TiSi4C5 in R3m, rhombohedral, at p = 4 GPa
functional: LDA
mean electron mass: 1.08 m_e

GaTlZnO4 in R3m, rhombohedral
functional: PBE
mean electron mass: 0.11 m_e